First-principles data

scalar-relativistic r²SCAN run on isolated system of one neutral manganese atom and one neutral selenium atom, lowest-energy electronic solution found finished: energy of the next electron configuration found above the lowest at 0.8 Å separation = 0.78 eV, energy of the next electron configuration found above the lowest at 1 Å separation = 0.04 eV, energy of the next electron configuration found above the lowest at 1.1 Å separation = 0.08 eV, energy of the next electron configuration found above the lowest at 1.2 Å separation = 0.01 eV, energy of the next electron configuration found above the lowest at 1.3 Å separation = 0.17 eV, energy of the next electron configuration found above the lowest at 1.4 Å separation = 0.35 eV
PW6B95-D3(BJ)//ωB97X-D3(BJ) run on gas-phase reaction Ru(dmbd)(CO)2 + Si(NH2)4 → RuH(NHSi(NH2)3)(dmbd)(CO)2, second reactant: a molecular model of an amino group; surface modeled: silicon nitride; dmbd: 2,3-dimethylbutadiene (remark: not checked against measurements; the pair has a much lower bound form, so the molecule may stay on the site instead; the new group bends back onto the metal, which a surface may not allow; the path may end in a higher isomer of the product) finished: H(products) − H(reactants) at 298 K = 9.5 kJ mol⁻¹
rev-vdW-DF2 run on loss of one H atom from adsorbed NH3 to the Mo(110) surface, leaving NH2* and H*, at a NH precoverage of 12.5 per nm², cell cross-section 1.12 nm^2 (remark: this method missed its lab check on clean surfaces' barriers) finished: intrinsic activation energy of the surface step, from the adsorbed reactant = 1.03 eV, reverse barrier height, E_b,rev, from products at infinite separation on the surface = 1.48 eV, transition-state energy relative to the gas-phase reactant = 0.47 eV, ΔE_TS relative to the clean surface (gas-phase reference for both) = 0.82 eV
rev-vdW-DF2 run on CH3C(CH)CH3 adsorbed on Al/Co-terminated CoAl(110) finished: nearest surface Co distance from adsorbate C = 1.95 Å, nearest surface Al distance from adsorbate C = 2.16 Å, nearest surface Al distance from adsorbate H = 2.00 Å, max. C-C bond length (adsorbate) = 1.52 Å
HSE06-D3(BJ)//r²SCAN+rVV10 run on clean Si(001)-2×1, reaction SiHCl3(g) → SiHCl2* + Cl* (dissociative adsorption; the two halves go to the two atoms of one dimer) at whichever two nearby dimer atoms give the lowest path (bare Si and bare Si), 2.36 nm² cell (remark: not checked against measurements) finished: reactant adsorption energy (negative if bound) = -0.54 eV, reaction energy with the separated reactants as the zero of energy, to the product = -2.65 eV
HSE06 run on Ga4YLi (space group P-6m2), structure optimized with r2SCAN finished: mean Fermi velocity v_F = 6.72 ×10⁵ m/s
r²SCAN+rVV10//rev-vdW-DF2 run on dissociation of adsorbed COH into adsorbed CO and H on Mo/N-terminated β-Mo2N(001) (remark: not checked against measurements) finished: ΔE_rxn (species adsorbed separately) = -0.72 eV
r²SCAN + transition-state theory run on H_i defect in amorphous In-Ga-Zn oxide, cation ratio In:Ga:Zn = 5:1:3, 168-atom supercell, sample 1 (remark: a learned potential made the glass; not checked against measurements) finished: proton/deuteron diffusivity ratio (100 °C) = 1.5, proton/deuteron diffusivity ratio (200 °C) = 1.5, proton/deuteron diffusivity ratio (300 °C) = 1.5, proton/deuteron diffusivity ratio (400 °C) = 1.4
HSE06 run on indium gallium zinc oxide (space group P2/m), defect pair of substitutional Si on the Ga site and a Zn vacancy (Si_Ga–V_Zn), Ga and Zn ordered in rows, charge 0, spin 1/2, about C1 symmetry, nucleus: Ga with 5 O at 1.87 to 2.18 Å, 1.89 Å from the atom with the most spin (remark: this charge is never the stable one; the isotropic part lacks core polarization) finished: ⁶⁹Ga A-tensor eigenvalue of least magnitude = -96.3 MHz, gallium-69 hyperfine parameter along the principal axis of second-strongest coupling = -97.9 MHz, largest-magnitude principal value of the ⁶⁹Ga hyperfine tensor = -100 MHz
transition-state theory on rev-vdW-DF2//r²SCAN+rVV10 run on bare Ru(0001) surface, reaction HCOOH → CHO2* + H* (by C-H scission), 1.01 nm² supercell, gas pressure 10 Pa (remark: this method missed its lab check on sticking probabilities; a lower path may exist; the saddle may be that of another motion) finished: log k (base 10, k in s⁻¹) for the surface reaction from the adsorbed state at 250 °C = 8.2
r²SCAN on r²SCAN+rVV10 geometries run on a free-standing (110) film of 6 cation layers cut from tetragonal (P42/nmc) HfO2, indexed on a 3.6 × 3.6 × 5.2 Å cell, with 2 NH3 taken up on each face per 26 Å² cell (remark: not checked against measurements) finished: relative energy of the parent bulk polymorph, referenced to bulk monoclinic P21/c = 147.5 meV per cation
r²SCAN + harmonic transition-state theory run on Si dangling bond (backed by three Si) near the interface of HfO2/SiO2 on Si(001) (model 2), 0.6 Å into the Si from interface 1, the upper (001) face of Si against SiO2, total charge 0, reaction: Si• + H2 → Si-H + H (remark: one path at one site in one model; only H's modes are counted; no tunnelling; the same calculation in HSE06 missed its lab check) finished: hydrogen-to-deuterium isotope effect on the forward reaction rate at 125 °C = 4.4, hydrogen-to-deuterium isotope effect on the forward reaction rate at 400 °C = 2.7
a mean-field microkinetic model on RPBE//rev-vdW-DF2 (worse than guessing on published processes) run on thermal ALD of TiAl on Al-terminated γ-TiAl(110) from TiCl4, then Al(N(CH3)2)3, then H2, doses: 10 Pa for 2 s then 100 Pa for 10 s then 100 Pa for 10 s, with 5 s purges (remark: this model missed its lab check; saturation is unsure, as dense layers rebuild the surface; etching; that may be false, as this functional puts deposition too far uphill; the amount may depend on the film's assumed reach) finished: net growth per cycle (GPC) of Al at 200 °C = -5.4 atoms/nm², net growth per cycle (GPC) of Ti at 200 °C = -5.4 atoms/nm²
r²SCAN+rVV10//rev-vdW-DF2 run on hfac ligand loss on Rh(211) (RhO(hfac)* → RhO* + hfac*), hfac: hexafluoroacetylacetonate (remark: this method puts whole depositions too far uphill; the slab's lower magnetic state isn't used) finished: ΔE_rxn (species adsorbed separately) = -0.18 eV
PBEsol run on tantalum(III) nitride (space group Fm-3m), randomly distributed Ta vacancies, concentration 6% on the tantalum sublattice, 2.9 per 100 sites overall (remark: the perfect host distorts too) finished: minimum Ta–Ta nearest-neighbor distance = 2.76 Å, shortest Ta–N distance = 1.97 Å, minimum N–N nearest-neighbor distance = 2.76 Å
r²SCAN-D4/SMD//B3LYP-D4 run on the aqueous cleavage of the Si-Ge bond of Si(GeH3)2F-GeH3 (a cluster model of SiGe) by water, 3 further explicit waters, in pure water, associative path (remark: this method missed its lab check) finished: free energy of the pre-reaction complex with respect to the isolated reactants at 25 °C = 21.8 kJ mol⁻¹, free energy of TS1 with respect to the isolated reactants at 25 °C (Si–O formation with 2 H transfers) = 59.6 kJ mol⁻¹, G(first intermediate, adduct) − G(separated reactants) at 25 °C = 60.7 kJ mol⁻¹, ΔG_TS2 relative to the free reactants (Si-Ge breaking, T = 25 °C) = 79.0 kJ mol⁻¹, G(INT2) − G(separated reactants) at 25 °C (bond broken, new group on the center) = 60.4 kJ mol⁻¹, ΔG(TS3, 2 H transfers) vs. separated reactants at 25 °C = 52.3 kJ mol⁻¹